Crystal; System; Method; Remark; Reaction energy from the separated reactants to the adsorbed products [eV]
amorphous HfO2 with 6.7 OH per nm²; "reaction [C2H5S2]* + HfCl4 → Cl* + [C2H5S2]HfCl3 at a full inhibitor layer of 1,2-ethanedithiol (bound by ethanedithiol + OH* → C2H5S2* + H2O; 3.3 per nm²), 1.19 nm² cell"; rev-vdW-DF2//r²SCAN+rVV10; "not checked against measurements; one patch of a glass that a learned potential made"; -1.03
amorphous SiO2 with 4.1 OH per nm²; "reaction Ru(tmm)(CO)3 → Ru(tmm)(CO)2* + CO (Ru(tmm)(CO)3 = tricarbonyl(trimethylenemethane)ruthenium) at a full inhibitor layer of phenylphosphonic acid (bound by PhPO3H2 + OH* → PC6H6O3* + H2O; 3.4 per nm²), less one molecule per cell,, 1.45 nm² cell"; rev-vdW-DF2//r²SCAN+rVV10; "not checked against measurements; one patch of a glass that a learned potential made; the slab has a lower form"; 2.16
clean TiN (100) facet; "reaction MoO2Cl2 → MoO2Cl* + Cl* at a full inhibitor layer of benzaldehyde (bound by benzaldehyde → benzaldehyde*; 2.2 per nm²), 1.78 nm² supercell"; rev-vdW-DF2//r²SCAN+rVV10; "not checked against measurements; its electronic state is in doubt; other bonds change too; the inhibitors move aside, over an unknown barrier"; -3.28